{"compound": "AgPt", "space_group": "P-6m2", "system": "(11-20) face, 5.6 Å film", "method": "EAM (force field)", "surface formation energy [J m-2]": 1.83}